Formula; Symmetry; Case; Theory; Result
tetragonal ZrHf₃O₈; P-42m; -1% uniaxial strain along [001]; PET-MAD-S 1.6 (machine-learned potential); mean atomic volume 11.1 Å3/atom
tetragonal Al₂YLaO₆; P4/mmm; -; MACE-MPA-0 (machine-learned potential); bulk modulus B_0 194 GPa
monoclinic Ga₂InYO₆; Cm; -; DFT-PBE; "distance from gallium to the closest atom in its first coordination shell 1.856 angstrom; largest Ga–ligand distance in the first coordination shell 2.181 angstrom"
monoclinic AlGa₃O₆; Cm; +3% uniaxial strain along [001], other dimensions held; DFT-PBE; directional harmonic mean hole mass ⟨1/m_h*⟩⁻¹ 3.854 m0
rhombohedral SnCdPSb; R3m; -; PBE+D3(BJ); mean atomic volume 29.7 Å3/atom
cubic AlCo₄Ti; F-43m; -; r2SCAN+rVV10; DOS near E_F (about ±0.2 eV) 1.069 states/eV per atom
SnSi5Ge5C; Pm; -2% uniaxial strain along [100]; DFT (r2SCAN); mean atomic volume 20.1 Å3/atom
orthorhombic SnGeO₂; Cmc2₁; at 1 GPa; DFT (LDA); computed minimum direct band gap 1.998 eV